Computed values

r²SCAN-D4/SMD//B3LYP-D4 with 12 explicit outer waters gives the aqueous equilibrium [Co(C2H3N3)(H2O)5]³⁺ + C2H3N3 ⇌ [Co(C2H3N3)2(H2O)4]³⁺ + H2O (ligand, in any protonation state: 1,2,4-triazole) (remark: the same calculation in ωB97M-V/SMD missed its lab check; the method's mean absolute error on like measurements is 2.9 log units) a binding constant expressed as log10 K at 25 °C of 6.3. r²SCAN-D4/SMD//B3LYP-D4 with no outer waters predicts that the formation of [Fe(CH₂N₅)₂(H₂O)₄] from [Fe(CH₂N₅)(H₂O)₅]⁺ and CH₂N₅⁻ in aqueous solution with loss of H₂O (ligand, in any protonation state: 5-aminotetrazolate) (remark: the same calculation in ωB97M-V/SMD missed its lab check; the method's mean absolute error on like measurements is 10.1 log units) has a binding constant expressed as log10 K at 25 °C of 4.6. ωB97M-V/SMD//B3LYP-D4 with no outer waters gives the reaction [Zn(C₆H₅N₃)(H₂O)₅]²⁺ + C₆H₅N₃ ⇌ [Zn(C₆H₅N₃)₂(H₂O)₄]²⁺ + H₂O in aqueous solution (ligand, in any protonation state: benzotriazole) (remark: this method missed its lab check; the method's mean absolute error on like measurements is 9.3 log units) a binding constant expressed as log10 K at 25 °C of 1.2 and a Δ_rG⦵(25 °C) of -7.1 kJ/mol. LC-ωPBE-D3(BJ)/SMD//B3LYP-D4 with no outer waters gives [Bi(C₃H₄N₂)(H₂O)₇]³⁺(aq) + C₃H₄N₂(aq) ⇌ [Bi(C₃H₄N₂)₂(H₂O)₆]³⁺(aq) + H₂O (ligand, in any protonation state: imidazole) (remark: the same calculation in ωB97M-V/SMD missed its lab check; the method's mean absolute error on like measurements is 10.4 log units) a binding constant expressed as log10 K at 25 °C of 3.6. ωB97M-V/SMD//B3LYP-D4 with no outer waters gives [Fe(C₃H₄N₂)₂(H₂O)₄]³⁺(aq) + C₃H₄N₂(aq) ⇌ [Fe(C₃H₄N₂)₃(H₂O)₃]³⁺(aq) + H₂O (ligand, in any protonation state: imidazole) (remark: this method missed its lab check; the method's mean absolute error on like measurements is 9.3 log units) a binding constant expressed as log10 K at 25 °C of 5.3 and a Δ_rG⦵(25 °C) of -30.5 kJ/mol. ωB97M-V/SMD//B3LYP-D4 with no outer waters gives the aqueous equilibrium [Fe(C5H7O2)(H2O)4]²⁺ + C5H7O2⁻ ⇌ [Fe(C5H7O2)2(H2O)2]⁺ + 2 H2O (ligand, in any protonation state: acetylacetonate) (remark: this method missed its lab check; the method's mean absolute error on like measurements is 9.3 log units) a binding constant expressed as log10 K at 25 °C of 21.8 and a Δ_rG⦵(25 °C) of -124.3 kJ/mol. ωB97M-V/SMD//B3LYP-D4 with 12 explicit outer waters plus a DLPNO-CCSD(T) correction found without them gives the anation of [Au(H₂O)₂]⁺ by Br⁻ to yield [AuBr(H₂O)] and H₂O in aqueous medium (remark: the same calculation in ωB97M-V/SMD missed its lab check; the method's mean absolute error on like measurements is 2.3 log units) a binding constant expressed as log10 K at 25 °C of 12.3. PBE0-D3(BJ)/SMD//B3LYP-D4 with 12 explicit outer waters predicts that the complex formation equilibrium [Au(C₂H₈N₂)(H₂O)₂]³⁺ + C₂H₈N₂ ⇄ [Au(C₂H₈N₂)₂]³⁺ + 2 H₂O in aqueous medium (ligand, in any protonation state: ethylenediamine) (remark: the same calculation in ωB97M-V/SMD missed its lab check; the method's mean absolute error on like measurements is 3.3 log units; a structure keeps a stray imaginary mode) has a binding constant expressed as log10 K at 25 °C of 28.3. ωB97M-V/SMD//B3LYP-D4 with 12 explicit outer waters plus a DLPNO-CCSD(T) correction found without them predicts that the formation of [Au(C₃H₃N₂)₂]⁻ from [Au(C₃H₄N₂)(OH)] and C₃H₃N₂⁻ in aqueous solution with release of H₂O (ligand, in any protonation state: pyrazole) (remark: the same calculation in ωB97M-V/SMD missed its lab check; the method's mean absolute error on like measurements is 2.3 log units) has a binding constant expressed as log10 K at 25 °C of 12.7. r²SCAN-D4/SMD//B3LYP-D4 with no outer waters gives the aqueous equilibrium [Ga(C6H5N3)(H2O)5]³⁺ + C6H5N3 ⇌ [Ga(C6H5N3)2(H2O)4]³⁺ + H2O (ligand, in any protonation state: benzotriazole) (remark: the same calculation in ωB97M-V/SMD missed its lab check; the method's mean absolute error on like measurements is 10.1 log units) a binding constant expressed as log10 K at 25 °C of 1.3. ωB97M-V/SMD//B3LYP-D4 with 12 explicit outer waters gives [Cr(C₃H₄N₂)(H₂O)₅]³⁺(aq) + C₃H₄N₂(aq) ⇌ [Cr(C₃H₄N₂)₂(H₂O)₄]³⁺(aq) + H₂O (ligand, in any protonation state: pyrazole) (remark: this method missed its lab check; the method's mean absolute error on like measurements is 2.5 log units) a binding constant expressed as log10 K at 25 °C of 4.1 and a Δ_rG⦵(25 °C) of -23.6 kJ/mol. PBE0-D3(BJ)/SMD//B3LYP-D4 with no outer waters predicts that aqueous [Ce(C₂O₄)₂(H₂O)₄]⁻ + C₂O₄²⁻ ⇌ [Ce(C₂O₄)₃(H₂O)₂]³⁻ + 2 H₂O (ligand, in any protonation state: oxalate) (remark: the same calculation in ωB97M-V/SMD missed its lab check; the method's mean absolute error on like measurements is 10.0 log units) has a binding constant expressed as log10 K at 25 °C of 7.7. r²SCAN-D4/SMD//B3LYP-D4 with no outer waters gives the reaction [Ni(C₃H₄N₂)₂(H₂O)₄]²⁺ + C₃H₄N₂ ⇌ [Ni(C₃H₄N₂)₃(H₂O)₃]²⁺ + H₂O in aqueous solution (ligand, in any protonation state: imidazole) (remark: the same calculation in ωB97M-V/SMD missed its lab check; the method's mean absolute error on like measurements is 10.1 log units) a binding constant expressed as log10 K at 25 °C of 1.9. ωB97M-V/SMD//B3LYP-D4 with 12 explicit outer waters plus a DLPNO-CCSD(T) correction found without them gives the aqueous equilibrium [Sn(NH2OH)(H2O)4]²⁺ + NH2OH ⇌ [Sn(NH2OH)2(H2O)2]²⁺ + 2 H2O (ligand, in any protonation state: hydroxylamine) (remark: the same calculation in ωB97M-V/SMD missed its lab check; the method's mean absolute error on like measurements is 2.3 log units) a binding constant expressed as log10 K at 25 °C of 5.8. ωB97M-V/SMD//B3LYP-D4 with no outer waters predicts that the aqueous equilibrium [Hg(H2O)6]²⁺ + C5H7O2⁻ ⇌ [Hg(C5H7O2)(H2O)3]⁺ + 3 H2O (ligand, in any protonation state: acetylacetonate) (remark: this method missed its lab check; the method's mean absolute error on like measurements is 9.3 log units) has a binding constant expressed as log10 K at 25 °C of 20.3 and a Δ_rG⦵(25 °C) of -116.1 kJ/mol. PBE0-D3(BJ)/SMD//B3LYP-D4 with 12 explicit outer waters gives [Ir(H₂O)₆]^3+ + CH₂N₅^- <=> [Ir(CH₃N₅)(OH)(H₂O)₄]^2+ + H₂O (aqueous) (ligand, in any protonation state: 5-aminotetrazolate) (remark: the same calculation in ωB97M-V/SMD missed its lab check; the method's mean absolute error on like measurements is 3.3 log units; a structure keeps a stray imaginary mode) a binding constant expressed as log10 K at 25 °C of 10.9. ωB97M-V/SMD//B3LYP-D4 with 12 explicit outer waters plus a DLPNO-CCSD(T) correction found without them predicts that the reaction of [Cd(C₂H₄NO₂)(H₂O)₄]⁺ with C₂H₄NO₂⁻ in water yielding dissolved [Cd(C₂H₄NO₂)₂(H₂O)₂] plus 2 H₂O (ligand, in any protonation state: glycinate) (remark: the same calculation in ωB97M-V/SMD missed its lab check; the method's mean absolute error on like measurements is 2.3 log units) has a binding constant expressed as log10 K at 25 °C of 3.2. ωB97M-V/SMD//B3LYP-D4 with 12 explicit outer waters gives the formation of [Ce(C₅H₇O₂)₂(H₂O)₄]⁺ from [Ce(C₅H₇O₂)(H₂O)₆]²⁺ and C₅H₇O₂⁻ with release of 2 H₂O in aqueous solution (ligand, in any protonation state: acetylacetonate) (remark: this method missed its lab check; the method's mean absolute error on like measurements is 2.5 log units) a binding constant expressed as log10 K at 25 °C of 9.0 and a Δ_rG⦵(25 °C) of -51.7 kJ/mol. r²SCAN-D4/SMD//B3LYP-D4 with 12 explicit outer waters predicts that [Ce(H₂O)₈]³⁺(aq) + C₅H₇NO₄²⁻(aq) ⇌ [Ce(C₅H₇NO₄)(H₂O)₅]⁺(aq) + 3 H₂O (ligand, in any protonation state: L-glutamate) (remark: the same calculation in ωB97M-V/SMD missed its lab check; the method's mean absolute error on like measurements is 2.9 log units; Ce's f orbital was held fixed, which can move it by several kJ/mol) has a binding constant expressed as log10 K at 25 °C of 9.4. ωB97M-V/SMD//B3LYP-D4 with no outer waters gives the reaction [Pd(C₂H₃N₃)(H₂O)₃]²⁺ + C₂H₃N₃ ⇌ [Pd(C₂H₃N₃)₂(H₂O)₂]²⁺ + H₂O in aqueous solution (ligand, in any protonation state: 1,2,4-triazole) (remark: this method missed its lab check; the method's mean absolute error on like measurements is 9.3 log units) a binding constant expressed as log10 K at 25 °C of 8.3 and a Δ_rG⦵(25 °C) of -47.3 kJ/mol. PBE0-D3(BJ)/SMD//B3LYP-D4 with 12 explicit outer waters gives the aqueous equilibrium [Ce(C6H4O2)(H2O)6]⁺ + C6H4O2²⁻ ⇌ [Ce(C6H4O2)2(H2O)4]⁻ + 2 H2O (ligand, in any protonation state: catecholate) (remark: the same calculation in ωB97M-V/SMD missed its lab check; the method's mean absolute error on like measurements is 3.3 log units) a binding constant expressed as log10 K at 25 °C of 7.8. DLPNO-CCSD(T)/CBS//B3LYP-D4 plus ωB97M-V/SMD solvation with no outer waters predicts that the aqueous equilibrium [Rh(H2O)6]³⁺ + C2H3O2⁻ ⇌ [Rh(C2H3O2)(H2O)5]²⁺ + H2O (ligand, in any protonation state: acetate) (remark: the same calculation in ωB97M-V/SMD missed its lab check; the method's mean absolute error on like measurements is 9.5 log units) has a binding constant expressed as log10 K at 25 °C of 19.2. ωB97M-V/C-PCM//B3LYP-D4 with no outer waters gives the reaction [Co(C₆H₅N₃)(H₂O)₅]²⁺ + C₆H₅N₃ ⇌ [Co(C₆H₅N₃)₂(H₂O)₄]²⁺ + H₂O in aqueous solution (ligand, in any protonation state: benzotriazole) (remark: the same calculation in ωB97M-V/SMD missed its lab check) a binding constant expressed as log10 K at 25 °C of 3.5.